Simulation summary

Formula; Space group; Case; Method; Remark; Bulk modulus B [GPa]
tetragonal W8Ti; I4/mmm; -; MACE-MPA-0 (machine-learned potential); -; 333
BaNi2Si; Pmmn; -; MACE-MPA-0 (machine-learned potential); -; 64
hexagonal NiRbCsC2; P-6m2; -; PBEsol; -; 35
hexagonal TiHfAsSb; P63mc; -; PBEsol; -; 108
tetragonal RbCs3S2; P-4m2; -; SevenNet-l3i5 (machine-learned potential); -; 13
HfTi3Bi2P2; P3m1; -; PBEsol; -; 116
tetragonal InRb2H5; P4/mmm; -; PET-OMAD-S (machine-learned potential); -; 15
cubic AgNi4La; F-43m; -; PET-OMat-S (machine-learned potential); -; 120
rhombohedral Zn2AlSbO6; R3; lattice parameters set to ScZn2SbO6 values; PBEsol; -; 130
tetragonal Al3AgEu; I4mm; -; PBEsol; -; 72
CaCo2Sn2; I4/mmm; -; HSE06; -; 86
double perovskite TbNaCs2Cl6; -; -; r2SCAN; -; 21
rhombohedral BiTiCa2Se6; R-3; -; PET-OMat-S (machine-learned potential); -; 45
hexagonal Cu4NiSr; P-6m2; -; PET-OMat-S (machine-learned potential); -; 89
Ti2ZrTaW4Si4; Amm2; on the lattice of Hf2ZrTaW4Si4; r2SCAN; -; 186
NiAl2; Fm-3m; -; r2SCAN; -; 122
rhombohedral Fe4Ti3Mg; R-3m; -; r2SCAN; doubtful; 104
YSc2SiC; P4/mmm; -; HSE06; -; 106
hexagonal CsHF2; P63/mmc; -; PBEsol; -; 17
tetragonal LiAgBa2Te2F2; P-4m2; -; SevenNet-l3i5 (machine-learned potential); -; 39
monoclinic Al2SeS; P21/m; -; rev-vdW-DF2; -; 31
orthorhombic Zn3Co5; Cmmm; -; MACE-MPA-0 (machine-learned potential); -; 162
CoRuAl; I4mm; -; PBEsol; -; 214
BeCo2Si; P4/mmm; -; PBEsol; -; 236